Compound & Space group & Functional & Volume [Å³/atom] \\
\hline
GeSi5 & P3m1 & GGA-PBE & 21.0 \\
InGa2AlS6 & Cm & GGA-PBE & 20.9 \\